Calculated properties

At the RPBE level, a lone Na ad-atom on Al(111) (remark: the same calculation in r2SCAN+rVV10 missed its lab check on metal adatoms) shows an adatom binding energy relative to the free atom (negative = bound) of -1.278 eV. According to DD-PBE0 on HSE06 geometries, a Pt dopant on a Si site in zinc-blende Si<sub>0.5</sub>Ge<sub>0.5</sub> (an ordered alloy, charge +1, spin 1/2, about C3v symmetry, nucleus: Si with 4 Ge at 2.40 Å, 7.8 Å from the atom with the most spin, mean of 3 alike) (remark: sensitive to the k-mesh; the isotropic part lacks core polarization) has a ²⁹Si a<sub>iso</sub> of -5.45 MHz and a ²⁹Si anisotropic HFCC A<sub>aniso</sub> (A∥ = A<sub>iso</sub> + 2A_aniso) of -1.66 MHz. At the GGA-PBEsol level, a perovskite (BaZrO<sub>3</sub>)_8 cell with Mg occupying 1 and Nb occupying 2 of the Zr positions (lowest arrangement found, stress-free, space group P4/m, pseudocubic axes a ≤ b ≤ c, single domain at 0 K and fixed strain) (remark: not checked against measurements) shows a ΔD/(ε<sub>0</sub> ΔE) along c between E = ±1 MV/cm of 67.6, a polarization change ΔP along c under an applied field of 1 MV/cm of 5.90 μC cm⁻² and a volumetric capacitive energy density at 1 MV cm⁻¹ along c of 2.89 J/cm³. According to HISS, a water molecule taken up intact or as two OH groups by an amorphous oxide of indium, gallium and zinc in the atomic ratio 1:4:1 (Fermi level at the conduction band minimum, against water vapour) (remark: a learned potential made the glass; not checked against measurements, and a related check on crystals missed; without dispersion) has a site-to-site standard deviation of the formation energy at void-adjacent sites for the dissociated form (two OH), q = 0 of 0.44 eV and a site-to-site standard deviation of the formation energy at void-adjacent sites for the undissociated molecule, q = 0 of 0.27 eV. At the DFT-LDA level, Pca2₁ ZrO<sub>2</sub> with 3.12% Y on cation sites and 1.56% H on anion sites (stress-free, one quasi-random Zr31YO63H cell, uniform polarization reversal with the polar and spacer layers swapping roles) (remark: not checked against measurements) shows a polarisation switching barrier of 42.3 meV per formula unit, an end-point energy difference of the switching path (final minus initial) at fixed dopant arrangement of 11.5 meV per formula unit and a c-axis spontaneous polarization, half the polarization change on switching of 54.9 μC cm⁻². At the G0W0@ωB97X-D3(BJ)//ωB97X-D3(BJ) level, gaseous Ti(OiPr)3 (name: triisopropoxotitanium) (remark: not checked against measurements) shows a binding energy of occupied level 1, counted from the highest, with levels of like energy grouped of 6.9 eV, a binding energy of occupied level 2, counted from the highest, with levels of like energy grouped of 9.6 eV, a binding energy of occupied level 3, counted from the highest, with levels of like energy grouped of 10.0 eV, a binding energy of occupied level 4, counted from the highest, with levels of like energy grouped of 10.3 eV, a binding energy of occupied level 5, counted from the highest, with levels of like energy grouped of 10.5 eV and a binding energy of occupied level 6, counted from the highest, with levels of like energy grouped of 12.7 eV. According to PBEsol at r²SCAN's lattice, H at an interstitial site adjacent to a F dopant on an O site in tetragonal ZrSiO<sub>4</sub> (space group I4<sub>1</sub>/amd) (charge 0, C1 symmetry, local vibrational mode: the highest of 4, mainly a stretch of Si-H) has a harmonic vibrational wavenumber of 2203 1/cm. According to RPBE//r²SCAN+rVV10, the etch step (*Ge)2(*GeH)GeF + H2O(g) → (*Ge)2GeF(OH) + *GeH2 (H2O breaking the Ge-Ge dimer bond) on H-terminated Ge(100)-(2×1) (one H per dimer atom) (1.28 nm² cell) (remark: not checked against measurements) has an adsorption energy E<sub>ads</sub> before reaction (negative = exothermic) of -0.04 eV. According to HSE06 ΔSCF on r²SCAN+rVV10 geometries, a surface S atom (bonded to 3 Zn, and to Zn of the adsorbate; 2.0 Å below the adsorbate-free surface's top heavy atom) beside the adsorbed product of the step S-H* + ZnEt2 → S-ZnEt* + C2H6 on sphalerite-type ZnS(110) with one H<sub>2</sub>S for each top-layer Zn, one third of them dissociated into SH and H (coverage 0.82 per nm²) (remark: its lab check passed, but had no case like this; the surface is metastable, as it has a lower form; the product may have lower forms) has a S 2p3/2 core-level binding energy (CLBE, from the surface's pre-adsorption vacuum level, aligned to one measured peak) of 166.34 eV and a S 2p3/2 binding energy shift relative to the substrate peak of -0.02 eV. At the HSE06 on r²SCAN geometries level, an In atom (with a share of the trapped electrons; neighbours O at 2.13, 2.15, 2.31 and 2.49 Å; nearest metal Zn at 2.71 Å; 1.71 Å from the defect) at an O vacancy with one H 3.9 Å away (charge -1; as H on metal; the missing O was bonded to 1 In and 3 Zn; the metals nearest to the vacant site are In at 1.7 Å, Zn at 1.8 Å, In at 2.4 Å, In at 2.5 Å and Zn at 3.2 Å) in amorphous In-Zn-O with In:Zn = 1:2 (remark: such values missed their lab check, which had only other elements; a learned potential made the glass; it may ionize in a larger cell; metals trap two of the electrons, and in HSE06 such forms are almost never as stable as charge +1; includes a lasting rearrangement of the glass; the sign means little, as η is near 1) shows a C_Q (e²qQ/h) of ¹¹⁵In of -264 MHz and an electric field gradient asymmetry parameter of 0.93. At the PBEsol on HSE06 geometries level, Al on Hf's site next to interstitial H in HfZrO4 (space group Pc) (polar orthorhombic phase, Hf and Zr in alternate (001) planes, charge +1, spin 1/2, about C1 symmetry, nucleus: Zr with 7 O at 2.04 to 2.29 Å, 2.28 Å from the atom with the most spin) (remark: a lower, rearranged state exists; the isotropic part lacks core polarization) shows a ⁹¹Zr anisotropic hyperfine coupling constant b (A∥ = a + 2b) of -0.01 MHz. According to HSE, an N vacancy with added H near the interface of Si<sub>3</sub>N<sub>4</sub> on the polar faces of GaN (1.4 Å into the GaN from interface 1, the Ga face, (0001), of GaN against Si3N4) (remark: one site in one model; the passivant doesn't stay bonded at the defect; its depth differs with its charge) has a net spin polarization N↑ − N↓ in charge state +2 of 0.00 Bohr magnetons, a nearest-neighbor distance of the H atom, to N, charge state +2 of 1.032 Å and a Q(H) from IAO analysis, charge state +2 of 0.31 e.